{"formula": "single Pt adatom on monolayer h-BN under 3% of biaxial tension", "xc": "r2SCAN+rVV10", "distance to the nearest B atom (at the easiest hop's saddle) [Å]": 2.13, "height above the clean surface's outermost atom (at the easiest hop's saddle) [Å]": 2.07, "Bader charge (at the easiest hop's saddle) [e]": -0.10, "magnitude of its Hirshfeld spin moment (at the easiest hop's saddle) [μB]": 0.00}